According to r²SCAN, tetragonal Sr₂ScZn₃Sn₄ [P4̄m2, tetragonal] has an elastic constant (C11) of 74.6 GPa, an elastic constant (C12) of 41.5 GPa, an elastic constant (C13) of 34.9 GPa, an elastic constant (C33) of 97.1 GPa, an elastic constant (C44) of 31.6 GPa and an elastic constant (C66) of 25.2 GPa. According to r2SCAN+rVV10, triclinic C₁₂H₁₉CuN₅O₂S [P1̄, triclinic] has an electron density of states mass of 16 m_e, an effective density of conduction states at 300 K of 1.6e+21 per cm³, a distance to the next conduction band of its spin of 0.19 eV, a hole density of states mass of 15 m_e, an effective density of valence states at 300 K of 1.4e+21 per cm³ and a distance to the next valence band of its spin of 0.67 eV. According to r²SCAN, tetragonal Ca₂Rh₃IrP₄ [P4̄m2, tetragonal] has a reflectance (450 nm) of 41 %, a reflectance (550 nm) of 49 %, a reflectance (633 nm) of 53 % and a reflectance (650 nm) of 53 %. At the HSE level, trigonal TlAlW₂O₈ [P3̄m1, trigonal] shows a calculated least direct gap of 6.18 eV, a calculated band gap with spin-orbit coupling of 5.94 eV and a calculated least direct gap with spin-orbit coupling of 6.04 eV.